First-principles data

Within LDA, W at the Mo position (WMo) (site 2 of 2) in beta-MgMoO4 (C2/m) (1/4 substitution) (remark: doubtful: it includes the strain energy of another functional's geometry) is found to have a substitution energy of -0.58 eV.

Au substituting for Ge (site 2 of 3) in CaGeO3 wollastonite (P-1) (1 in 6) was studied in r2SCAN+rVV10 (remark: doubtful: it includes the strain energy of another functional's geometry), where its substitution energy equals 7.45 eV.

Ge at the In position (GeIn) in CaYAgIn (F-43m) (1/8 substitution) was studied in HSE06 (remark: doubtful: it includes the strain energy of another functional's geometry), where its substitution energy equals -0.64 eV.

Li at the Al position (LiAl) (site 1 of 2) in D022 TaAl3 (1/27 substitution) was studied in r2SCAN, where its substitution energy equals 0.80 eV.

Within rVV10, Au at the In position (AuIn) (site 2 of 2) in epsilon-InSe (P-6m2) (1/16 substitution) (remark: doubtful) is found to have a substitution energy of 1.59 eV.

Within HSE06, Zn at the Mg position (ZnMg) (4-fold site) in Mg3Nb6O11 (P-3m1) (1/6 substitution) is found to have a substitution energy of 2.46 eV.

Within PBEsol, Ge at the Te position (GeTe) in B3 MgTe (1/16 substitution) is found to have a substitution energy of 3.93 eV.

Mn at the Ni position (MnNi) (site 2 of 7) in PtNi7Ge5Si3 (Pm) (1/14 substitution) was studied in PBEsol, where its substitution energy equals 0.64 eV.

Within MACE-MPA-0 (machine-learned potential), W substituting for Pu in PuGe3 (P4/mmm) (1 in 8) is found to have a substitution energy of 3.89 eV.

Au at the Li position (AuLi) (4-fold site) in Li2O (Pnma) (1/32 substitution) was studied in SCAN+rVV10 (remark: doubtful: it includes the strain energy of another functional's geometry), where its substitution energy equals 4.40 eV.

Within HSE06, Ag substituting for Pd in SrMgPdGe2 (I-4m2) (1 in 5) is found to have a substitution energy of 0.86 eV.

Within r2SCAN, Pt substituting for Ni (next to 2 In, 6 Ni and 3 Sb) in Ni6In2SnSb (P-6m2) (1 in 24) is found to have a substitution energy of 0.37 eV.

Within r2SCAN+D3(BJ)-ATM, vanadium at the Pt position (next to 6 Se) in PtSeTe (C2/m) (1/12 substitution) (remark: doubtful: it includes the strain energy of another functional's geometry) is found to have a substitution energy of -1.04 eV.

Within GAM, Pb at the K position (PbK) in rhombohedral KNbO3 (R3m) (1/7 substitution) (remark: doubtful: it includes the strain energy of another functional's geometry) is found to have a substitution energy of 2.80 eV.

Within r2SCAN+SOC, P at the B position (PB) (site 1 of 3) in YB4 (P4/mbm) (1/32 substitution) is found to have a substitution energy of 3.58 eV.

Co substituting for Pt (next to 4 Cu and 8 Pt) in WPt6Cu (P4/mmm) (1 in 24) was studied in PBEsol, where its substitution energy equals 0.60 eV.

Hf at the Ti position (HfTi) (site 1 of 2) in Ti4MoC5 (R-3m) (1/16 substitution) was studied in PBEsol, where its substitution energy equals 0.28 eV.

Within HSE06, Na at the Ru position (NaRu) in rutile-type RuO2 (1/8 substitution) is found to have a substitution energy of 1.52 eV.

Nb substituting for Sn in SrSnTeO6 (P312) (1 in 6) was studied in PET-OMat-S (machine-learned potential), where its substitution energy equals -2.94 eV.

Within HSE06+D3(BJ), I at the S position (IS) (site 1 of 2) in ordered PtS0.5SeTe0.5 (Cm) (1/6 substitution) (remark: doubtful: it includes the strain energy of another functional's geometry) is found to have a substitution energy of 1.01 eV.

Within r2SCAN, Ga at the B position (GaB) in Tl3BO3 (P6_3/m) (1/4 substitution) is found to have a substitution energy of 2.75 eV.

Within r2SCAN+rVV10, Sn at the Pt position (SnPt) in HfPtSi (Pnma) (1/8 substitution) (remark: doubtful: it includes the strain energy of another functional's geometry) is found to have a substitution energy of 4.06 eV.

Within PBEsol, Cu at the Co position (CuCo) in Co2AuSn4 (R-3m) (1/8 substitution) is found to have a substitution energy of 0.08 eV.

Within rVV10, Sc at the W position (ScW) in ordered W0.25Mo0.75Se2 (P-6m2) (1/4 substitution) (remark: doubtful) is found to have a substitution energy of -0.61 eV.